Simulation summary

When Ba5Zr2O9 (P2/c) (temperature: 300) is calculated with GGA-PBEsol, the maximum directional κ_lat at T = 300 K from the phonon BTE with PBEsol force constants is 1.68 W/mK, the κl,avg (300 K, isotopically pure, BTE, PBEsol) is 1.36 W/mK, the τ_4ph⁻¹/τ_tot⁻¹ of heat-carrying modes (300 K, BTE, PBEsol) is 10 % and the phonon mean free path at 50% cumulative lattice thermal conductivity at 300 K (BTE, PBEsol) is 9.2 nm.
We ran GGA-PBEsol on Tl₄Al₃Ge₃O₁₂Cl (P-43n, cubic) (temperature: 300) and found that its maximum directional κ_lat at T = 300 K from the phonon BTE with PBEsol force constants is 0.87 W/mK, its κl,avg (300 K, isotopically pure, BTE, PBEsol) is 0.87 W/mK, its τ_4ph⁻¹/τ_tot⁻¹ of heat-carrying modes (300 K, BTE, PBEsol) is 14 % and its phonon mean free path at 50% cumulative lattice thermal conductivity at 300 K (BTE, PBEsol) is 12.6 nm.
When Zn₂AlTaN₄ (I-4, tetragonal) (temperature: 300, grain: 20) is calculated with GGA-PBEsol, the maximum directional κ_lat at T = 300 K from the phonon BTE with PBEsol force constants is 46.87 W/mK, the lattice thermal conductivity along the least conductive direction at 300 K (BTE, PBEsol) is 43.41 W/mK, the max/min anisotropy ratio of κ_lat at 300 K from Boltzmann transport calculations using the PBEsol functional is 1.08, the κl,avg (300 K, isotopically pure, BTE, PBEsol) is 46.29 W/mK, the PBEsol-BTE average phonon linewidth normalized by frequency at 300 K is 1.0 % and the phonon mean free path at 50% cumulative lattice thermal conductivity at 300 K (BTE, PBEsol) is 240.6 nm.
When Ba2LaGaO5 (Ima2) (temperature: 300) is calculated with GGA-PBEsol, the maximum directional κ_lat at T = 300 K from the phonon BTE with PBEsol force constants is 1.31 W/mK, the κl,avg (300 K, isotopically pure, BTE, PBEsol) is 1.21 W/mK, the τ_4ph⁻¹/τ_tot⁻¹ of heat-carrying modes (300 K, BTE, PBEsol) is 13 % and the phonon mean free path at 50% cumulative lattice thermal conductivity at 300 K (BTE, PBEsol) is 8.4 nm.
When RhF₃ (R-3c, rhombohedral) (temperature: 300) is calculated with GGA-PBEsol, the maximum directional κ_lat at T = 300 K from the phonon BTE with PBEsol force constants is 33.73 W/mK, the smallest eigenvalue of the κ_lat tensor at T = 300 K (PBEsol) is 20.57 W/mK, the anisotropy factor of κ_lat at T = 300 K (maximum/minimum, PBEsol functional) is 1.6, the κl,avg (300 K, isotopically pure, BTE, PBEsol) is 24.96 W/mK, the PBEsol-BTE average phonon linewidth normalized by frequency at 300 K is 2.0 % and the phonon mean free path at 50% cumulative lattice thermal conductivity at 300 K (BTE, PBEsol) is 65.7 nm.
We ran GGA-PBEsol on ordered Ga₀.₂Al₀.₈N (P3m1, trigonal) (temperature: 300) and found that its maximum directional κ_lat at T = 300 K from the phonon BTE with PBEsol force constants is 160.56 W/mK, its lattice thermal conductivity along the least conductive direction at 300 K (BTE, PBEsol) is 52.15 W/mK, its max/min anisotropy ratio of κ_lat at 300 K from Boltzmann transport calculations using the PBEsol functional is 3.08, its κl,avg (300 K, isotopically pure, BTE, PBEsol) is 128.14 W/mK, its PBEsol-BTE average phonon linewidth normalized by frequency at 300 K is 0.2 % and its phonon mean free path at 50% cumulative lattice thermal conductivity at 300 K (BTE, PBEsol) is 132.6 nm.
We ran GGA-PBEsol on Na₄P₂S₆ (C2/m, monoclinic) (temperature: 300) and found that its maximum directional κ_lat at T = 300 K from the phonon BTE with PBEsol force constants is 1.20 W/mK, its lattice thermal conductivity along the least conductive direction at 300 K (BTE, PBEsol) is 0.83 W/mK, its max/min anisotropy ratio of κ_lat at 300 K from Boltzmann transport calculations using the PBEsol functional is 1.45, its κl,avg (300 K, isotopically pure, BTE, PBEsol) is 1.08 W/mK, its PBEsol-BTE average phonon linewidth normalized by frequency at 300 K is 5.0 % and its phonon mean free path at 50% cumulative lattice thermal conductivity at 300 K (BTE, PBEsol) is 7.8 nm.
We ran GGA-PBEsol on LiCu₂VS₄ (P-42m, tetragonal) (temperature: 300) and found that its maximum directional κ_lat at T = 300 K from the phonon BTE with PBEsol force constants is 10.63 W/mK, its smallest eigenvalue of the κ_lat tensor at T = 300 K (PBEsol) is 2.86 W/mK, its anisotropy factor of κ_lat at T = 300 K (maximum/minimum, PBEsol functional) is 3.7, its κl,avg (300 K, isotopically pure, BTE, PBEsol) is 8.12 W/mK, its PBEsol-BTE average phonon linewidth normalized by frequency at 300 K is 1.9 % and its phonon mean free path at 50% cumulative lattice thermal conductivity at 300 K (BTE, PBEsol) is 77.9 nm.
We ran GGA-PBEsol on double perovskite Sr₂CoNbO₆ (Fm-3m, cubic) (temperature: 300) and found that its maximum directional κ_lat at T = 300 K from the phonon BTE with PBEsol force constants is 7.41 W/mK, its lattice thermal conductivity along the least conductive direction at 300 K (BTE, PBEsol) is 7.41 W/mK, its max/min anisotropy ratio of κ_lat at 300 K from Boltzmann transport calculations using the PBEsol functional is 1.00, its κl,avg (300 K, isotopically pure, BTE, PBEsol) is 7.42 W/mK, its average relative phonon linewidth at 300 K (PBEsol) is 2.1 % and its phonon mean free path at 50% cumulative lattice thermal conductivity at 300 K (BTE, PBEsol) is 5.9 nm.
We ran GGA-PBEsol on CuBe₂BS₄ (I-42m, tetragonal) (temperature: 300) and found that its maximum directional κ_lat at T = 300 K from the phonon BTE with PBEsol force constants is 25.98 W/mK, its κl,avg (300 K, isotopically pure, BTE, PBEsol) is 25.59 W/mK, its τ_4ph⁻¹/τ_tot⁻¹ of heat-carrying modes (300 K, BTE, PBEsol) is 7 % and its phonon mean free path at 50% cumulative lattice thermal conductivity at 300 K (BTE, PBEsol) is 218.7 nm.
We ran GGA-PBEsol on anatase-type ZrO₂ (temperature: 300) and found that its maximum directional κ_lat at T = 300 K from the phonon BTE with PBEsol force constants is 12.87 W/mK, its smallest eigenvalue of the κ_lat tensor at T = 300 K (PBEsol) is 5.60 W/mK, its max/min anisotropy ratio of κ_lat at 300 K from Boltzmann transport calculations using the PBEsol functional is 2.28, its κl,avg (300 K, isotopically pure, BTE, PBEsol) is 10.55 W/mK, its PBEsol-BTE average phonon linewidth normalized by frequency at 300 K is 2.6 % and its phonon mean free path at 50% cumulative lattice thermal conductivity at 300 K (BTE, PBEsol) is 16.0 nm.
We ran GGA-PBEsol on CoNbO₄ (I4₁md, tetragonal) (temperature: 300) and found that its maximum directional κ_lat at T = 300 K from the phonon BTE with PBEsol force constants is 11.10 W/mK, its lattice thermal conductivity along the least conductive direction at 300 K (BTE, PBEsol) is 9.44 W/mK, its max/min anisotropy ratio of κ_lat at 300 K from Boltzmann transport calculations using the PBEsol functional is 1.18, its κl,avg (300 K, isotopically pure, BTE, PBEsol) is 10.56 W/mK, its average relative phonon linewidth at 300 K (PBEsol) is 1.6 % and its coherence fraction κC/κL at 300 K (PBEsol, BTE) is 4 %.
We ran GGA-PBEsol on GaF₃ (R-3c, rhombohedral) (temperature: 300) and found that its maximum directional κ_lat at T = 300 K from the phonon BTE with PBEsol force constants is 11.74 W/mK, its smallest eigenvalue of the κ_lat tensor at T = 300 K (PBEsol) is 7.92 W/mK, its anisotropy factor of κ_lat at T = 300 K (maximum/minimum, PBEsol functional) is 1.5, its κl,avg (300 K, isotopically pure, BTE, PBEsol) is 9.22 W/mK, its PBEsol-BTE average phonon linewidth normalized by frequency at 300 K is 2.3 % and its phonon mean free path at 50% cumulative lattice thermal conductivity at 300 K (BTE, PBEsol) is 20.6 nm.
When La₂CoGaO₆ (R-3, rhombohedral) (temperature: 300) is calculated with GGA-PBEsol, the maximum directional κ_lat at T = 300 K from the phonon BTE with PBEsol force constants is 2.37 W/mK, the lattice thermal conductivity along the least conductive direction at 300 K (BTE, PBEsol) is 1.90 W/mK, the max/min anisotropy ratio of κ_lat at 300 K from Boltzmann transport calculations using the PBEsol functional is 1.25, the κl,avg (300 K, isotopically pure, BTE, PBEsol) is 2.06 W/mK, the average relative phonon linewidth at 300 K (PBEsol) is 4.3 % and the coherence fraction κC/κL at 300 K (PBEsol, BTE) is 23 %.
When Ac₂CoAlO₆ (Fm-3m, cubic) (temperature: 300) is calculated with GGA-PBEsol, the maximum directional κ_lat at T = 300 K from the phonon BTE with PBEsol force constants is 7.87 W/mK, the lattice thermal conductivity along the least conductive direction at 300 K (BTE, PBEsol) is 7.87 W/mK, the max/min anisotropy ratio of κ_lat at 300 K from Boltzmann transport calculations using the PBEsol functional is 1.00, the κl,avg (300 K, isotopically pure, BTE, PBEsol) is 7.87 W/mK, the average relative phonon linewidth at 300 K (PBEsol) is 2.3 % and the coherence fraction κC/κL at 300 K (PBEsol, BTE) is 7 %.
We ran GGA-PBEsol on sulvanite Cu₃NbSe₄ (temperature: 300) and found that its maximum directional κ_lat at T = 300 K from the phonon BTE with PBEsol force constants is 6.01 W/mK, its lattice thermal conductivity along the least conductive direction at 300 K (BTE, PBEsol) is 6.01 W/mK, its max/min anisotropy ratio of κ_lat at 300 K from Boltzmann transport calculations using the PBEsol functional is 1.00, its κl,avg (300 K, isotopically pure, BTE, PBEsol) is 6.11 W/mK, its PBEsol-BTE average phonon linewidth normalized by frequency at 300 K is 1.3 % and its phonon mean free path at 50% cumulative lattice thermal conductivity at 300 K (BTE, PBEsol) is 85.1 nm.